## amorphous oxide of Ga and Zn in the atomic ratio 1:2, Zn atom (bonded to 4 O; 3.43 Å from the defect) at an O vacancy (charge 0; the missing O was bonded to 1 Ga and 3 Zn; nearest metals Ga at 1.4 Å, Zn at 1.6 Å, Zn at 2.2 Å, Zn at 2.3 Å and Zn at 3.2 Å)
HSE06 on r2SCAN geometries results
remark: such values missed their lab check; a learned potential made the glass
⁶⁷Zn quadrupole coupling constant (C_Q): 39.5 MHz

## amorphous In-Ga-Zn oxide (In:Ga:Zn = 1:3:2), Zn atom (bonded to 4 O; 2.92 Å from the defect) at an O vacancy holding one H (charge -1; as H on metal; the missing O was bonded to 2 Ga and 1 Zn; nearest metals Ga at 1.5 Å, Ga at 1.7 Å, Zn at 2.3 Å, Ga at 3.2 Å and Ga at 3.3 Å)
LAK on r2SCAN geometries results
remark: such values missed their lab check; a learned potential made the glass; metals trap two of the electrons, and in HSE06 such forms are almost never as stable as charge +1
⁶⁷Zn quadrupole coupling constant (C_Q): 23.0 MHz